Calculations on a (11-20)-oriented surface of KBiSSe (space group R3m) (6.2 Å thick) with HSE06 yield a computed smallest direct gap of 1.827 eV.